We ran DFT-LDA on the ordered GaP0.5As0.5(11-20) surface in No. 156 (5.9 Å film) and found that its surface energy per unit area is 0.8 J/m2.

When a slab model of the (001) surface of RbBH4 (about 10 Å thick (on the ordered crystal's own axes)) is calculated with hybrid DFT (HSE06), the computed bandgap energy is 6.7 eV.

We ran MACE-MPA-0 (machine-learned potential) on Si2CGe in No. 122 and found that its G_VRH is 38.83 GPa, its modulus of elasticity (Hill average) is 104.7 GPa, its elastic tensor component C11 is 149.1 GPa, its elastic tensor component C12 is 102.8 GPa, its elastic tensor component C13 is 97.31 GPa and its elastic tensor component C33 is 140.6 GPa.

We ran PBE+U on the ordered Cd0.5Zn0.5O(100) surface in No. 31 (10.2 Å film) and found that its computed minimum direct band gap is 1.018 eV.

When PdAuCuSn2 in P3m1 is calculated with PET-OMAD-S (machine-learned potential), the average volume per atom is 19 Å³/atom.

When a Se atom occupying an I lattice site (site 1 of 2) in beta-BiI (1 in 12) is calculated with DFT-LDA (remark: doubtful: it includes the strain energy of another functional's geometry), the substitution energy is 1.0 eV.

We ran DFT-LDA on a Pb atom occupying an Al lattice site (site 8 of 8) in ordered AlSe0.875S0.125 in No. 8 (1 in 16) (remark: doubtful: it includes the strain energy of another functional's geometry) and found that its substitution energy is 2.0 eV.

We ran DFT (PBEsol) on a two-dimensional crystal of ordered Sn3Mg0.5Zn0.5O4 and found that its mixing enthalpy ΔH_mix with respect to Sn3ZnO4 and Sn3MgO4 in the same 2D structure is 0.291 meV per atom and its reciprocal of the direction-averaged inverse hole effective mass is 7.572 m0.

As measured, CdSnO3 (Pnma) has a = 7.8 Å (perovskite, monoclinic pseudocubic cell, 8 formula units, on the paper's own axes) and a density of 7.615 g/cm³ (perovskite type, X-ray cell volume). We ran DFT (PBE) on CdSnO3 in No. 62 and found that its lattice parameter a is 5.675 Å, its lattice parameter b is 8.037 Å, its c is 5.560 Å, its theoretical density is 7.310 g/cm³, its ⟨d_NN⟩ is 2.134 Å and its minimum distance between any two atoms is 2.086 Å.

When CdSnP2 in No. 160 is calculated with PBE+D3(BJ) (remark: doubtful: the average over energy may be far from the value at the Fermi level itself, and can even change the other way), the density of states within about 0.4 eV of the Fermi energy is 0.152 states/eV per atom.

When the EuTe(001) surface in No. 225 (9.6 Å film) is calculated with DFT-LDA, the magnetization M is 3.5 μB per atom.

We ran hybrid DFT (HSE06) on a neutral vacant Mg site in ordered Mg0.5Cd0.5Se in No. 156 (36-atom cell) (remark: doubtful) and found that its total spin moment per cell is 2 μB.